DFT results

With PBEsol, we obtain for Zn6S5Se in No. 156 (+1.5% biaxial strain in the (0001) plane) a calculated smallest direct gap of 1.542 eV. With HSE06@PBE, we obtain for BaSrZr2O6 in No. 123 (+5.4% shear strain between [100] and [001]) a calculated smallest direct gap of 4.944 eV. Calculations on marcasite-type OsP2 with LDA yield a calculated smallest direct gap of 1.115 eV. With PBEsol+D3(BJ), we obtain for Cd3ZnSe4 in No. 6 (+0.8% uniaxial strain along [100]) a calculated smallest direct gap of 0.500 eV.